Calculated properties

compound; space group; case; method; calculated bandgap energy [eV]
Sc2AlN3; P-3m1; (10-10)-oriented surface, 13.4 Å film; PBE; 0.88